First-principles data

We ran DD-r2SCANH on HgBe3S3Se (R3m) (+2% uniaxial strain along [11-20]) and found that its calculated smallest direct gap is 2.667 eV.

When C1 Li2 S3 (P2<sub>1</sub>/m) is calculated with HSE06+D3(BJ), the calculated smallest direct gap is 2.471 eV and the hole mass (harmonic mean over directions) is 1.265 m_e.